Computed values

We ran DFT-PBEsol on Mg5Se3Te2 (R3m) and found that its elastic stiffness coefficient c13 is 28.79 GPa, its elastic stiffness coefficient c33 is 68.91 GPa, its elastic stiffness coefficient c44 is 11.26 GPa, its ν (Hill average) is 0.355, its polycrystalline longitudinal sound velocity is 4.117 km s⁻¹ and its transverse wave speed cT in a polycrystalline solid is 1.951 km s⁻¹.